DFT results

GGA-PBE gives TiGe [P6₃/mmc, No. 194] a formation enthalpy of -0.15 eV atom⁻¹.